crystal & space group & system & functional & remark & result \\
\hline
rutile tin dioxide & P4$_2$/mnm, #136 & [001] axis strained uniaxially by -3% & rigid-ion Morse (force field) & - & lowest optical phonon frequency at Γ (imaginary shown as negative) 169.2 cm-1 \\
BTeF & R3m & - & rev-vdW-DF2 & - & bulk modulus B$_0$ 27 GPa \\
Ta$_2$PtPd & Amm2, #38 & - & PBEsol & - & calculated VBM–CBM gap 0.00 eV \\
Ca$_2$YS$_3$ & P$\bar{3}$m1, #164 & - & AM05 & - & cell volume per atom 21.7 Å³ per atom \\
Ti2W3 & R-3m & +2% biaxial strain in the (0001) plane & r²SCAN & - & cell volume per atom 16.2 Å³ per atom \\
Y$_4$Te$_3$Se$_5$ & Fmm2, #42 & - & r²SCAN & - & cell volume per atom 25.4 Å³ per atom \\
Pt$_2$NiCuAl$_2$ & R3m, #160 & - & PBEsol & - & bulk modulus B$_0$ 149 GPa \\
Y5Ge & C2/m & - & PBEsol & - & E$_{form}$ -0.17 eV/atom \\
YScLu$_4$Ta$_2$O$_{14}$ & C2/m, #12 & - & r²SCAN & doubtful: the cell and its end members may not have kept one structure & enthalpy of mixing ΔH$_{mix}$ from the Cmcm end members YLu$_2$TaO$_7$ and ScLu$_2$TaO$_7$ -3.545 meV per atom \\
SbAsSSe$_2$ & C2/m, #12 & - & SCAN+rVV10 & doubtful: the cell and its end members may not have kept one structure & enthalpy of mixing ΔH$_{mix}$ from the R$\bar{3}$m end members Sb$_2$SSe$_2$ and As$_2$SSe$_2$ 22.96 meV per atom \\
HfZrTiN3 & P3m1 & - & HSE06 & - & calculated VBM–CBM gap 0.00 eV \\
Mo$_3$Ni & Pm$\bar{3}$n, #223 & - & PET-OMat-S (machine-learned potential) & - & arithmetic mean of the Voigt and Reuss shear moduli 84.99 GPa; polycrystalline Young's modulus (Hill) 227.8 GPa; elastic modulus C$_{11}$ 395.5 GPa; elastic modulus C$_{12}$ 159.4 GPa; elastic modulus C$_{44}$ 68.05 GPa; Poisson's ratio (Voigt–Reuss–Hill average) 0.341 \\